At the r2SCAN level, MgP2O6 in C2/c shows an average on-site harmonic force constant for magnesium of 163 N/m, an average on-site harmonic force constant for phosphorus of 1059 N/m and an average on-site harmonic force constant for oxygen of 407 N/m.
According to r2SCAN, In3PO4 in P63 has a minimum P–O interatomic distance of 1.55 Å and a minimum In–O interatomic distance of 2.39 Å.
At the r²SCAN and r²SCAN+rVV10 level, silver tungsten sulfide (Ag2WS4) in P-42m shows a maximum polar LO phonon wavenumber of 433 cm⁻¹.
According to r²SCAN+rVV10, 1T-platinum(IV) sulfide in P-3m1 (T/K = 600) has a lattice thermal conductivity κL in the a direction of 57 W/m·K, a lattice contribution to the b-axis thermal conductivity of 57 W/m·K and a LTC along the c-axis of 2.1 W/m·K.